Calculated properties

We ran r2SCAN+rVV10 on Ba5Nb2O9(O2) (C2/c) and found that its mean atomic volume is 15.9 Å³/atom.
When tetragonal Ta8Al (I4/mmm) is calculated with r2SCAN+D4, the ρ is 15.33 g/cm3, the energy relative to the most stable decomposition products is 57 meV per atom and the total density of states (TDOS) at E_F is 0.98 per eV per atom.
We ran Boltzmann equation in r2SCAN on triclinic Ca3Fe2Re2O12 (P1) and found that its relative coherence contribution to the lattice thermal conductivity at 300 K (BTE, r2SCAN) is 17.13 % and its mean phonon Γ/ω at 300 K (r2SCAN BTE) is 2.76 %.
When tetragonal Ba4SnSb (I4mm) is calculated with r2SCAN, for the best-conducting or the mean polarisation (remark: above a zero of ε1 at 0.54 eV that is too damped to count), the lowest plasmon energy for the most conductive or the average polarisation is 8.73 eV.
When the cubic Ba2ZnTeO6 (111) surface (Fm-3m) is calculated with r2SCAN (remark: may be polar), the surface energy is 1.48 J/m².
When monoclinic Ba2SiSe4 (P2_1/m) is calculated with Boltzmann equation in r2SCAN, the relative coherence contribution to the lattice thermal conductivity at 300 K (BTE, r2SCAN) is 20.50 %, the highest-to-lowest directional ratio of lattice thermal conductivity κ_l at 300 K obtained by solving the BTE with r2SCAN force constants is 1.39, the minimum over directions of the lattice thermal conductivity κ_l at 300 K from r2SCAN Boltzmann transport is 0.47 W/mK, the mean phonon Γ/ω at 300 K (r2SCAN BTE) is 4.02 % and the average lattice thermal conductivity at 300 K (r2SCAN) is 0.588 W/mK.
We ran r2SCAN+D4 on As4Se3 (Pnma) (remark: with a line 88% as strong at 247 cm⁻¹) and found that its frequency ω of the phonon with the highest infrared intensity is 239 1/cm.
We ran DD-r2SCANH with spin-orbit coupling on monoclinic SnTeS (P2_1/c) and found that its theoretical band gap is 1.84 eV.